Simulation summary

With PBE+D3(BJ), we obtain for an ultrathin sheet of ordered In₀.₅Ga₀.₅Se [#160] (N = 3 layers) an average nearest-neighbour interatomic distance of 2.572 Å, a separation of the outermost nuclei along the surface normal of 21.43 Å and a mean interlayer spacing ⟨d⟩ of 8.154 Å.